{"compound": "Sr3SiCl2", "space_group": "Immm", "method": "PET-MAD-S 1.6 (machine-learned potential)", "softest optical mode frequency at q = 0 (negative if unstable) [cm-1]": 49.98}
{"compound": "ordered Ba0.5Sr1.5Zn", "space_group": "P4mm", "method": "DFT-PBEsol", "elastic modulus C33 [GPa]": 30.87, "elastic modulus C44 [GPa]": 12.62, "VRH Poisson's ratio": 0.213, "isotropic aggregate V_P [km s⁻¹]": 3.027, "polycrystalline shear wave velocity [km s⁻¹]": 1.827, "Θ_D (elastic) [K]": 181.3}
{"compound": "ordered ZnSe0.75Te0.25", "space_group": "Pmm2", "system": "point defect H_i^×, 32-atom supercell", "method": "HSE06+D3(BJ)", "theoretical largest gap near E_F [eV]": 2.086, "theoretical energy gap between occupied and unoccupied states [eV]": 0.000}
{"compound": "ordered CdS0.4Se0.6(11-20) surface", "space_group": "R3m", "system": "6.3 Å thick film", "method": "DFT-HSE06", "VBM depth below vacuum [eV]": 6.26}